## Si(100)-(2×1):H with one H on each dimer atom, etch step H2O2(g) → H2O (near the surface, with no covalent bond to it) + O (on a further Si and a further Si), with the surface's Si-Si parted (the first reaction of H2O2 near the Si-Ge back bond of (*Ge)2(*GeH)SiH; Ge in place of three of the site's Si neighbours), surface unit cell of 1.18 nm²
RPBE//r2SCAN+rVV10 results
remark: r2SCAN+rVV10 missed its lab check on barriers; another bond may react more easily
intrinsic barrier from the adsorbed state: 0.82 eV
relative energy of the transition state, with the separated reactants as zero: 0.97 eV
reverse barrier: 4.92 eV
overall barrier (largest rise from any state to a later one): 0.97 eV